Task: estimate the SCAN+rVV10 result for Cs$_2$CdGeS$_3$O (P1) (remark: doubtful: it includes the strain energy of another functional's geometry).
Answer: energy of mixing from Cs2CdGeO4 and Cs2CdGeS4 in the I-4 structure 11.19 meV/atom